- InGa2P3 (I-4m2): PBE+SOC hole effective mass (harmonic mean over directions) 0.231 m_e
- MnGeO3 (R3c): mBJ (remark: not the ground state) hole effective mass (harmonic mean over directions) 4.818 m_e, largest on-site spin moment 4.539 μ_B; vs experimental value: MnGeO3 (orthopyroxene (enstatite type), Pbca): ordered moment 4.04 μB (for Mn, 4.2 K, second Mn sublattice, neutron diffraction)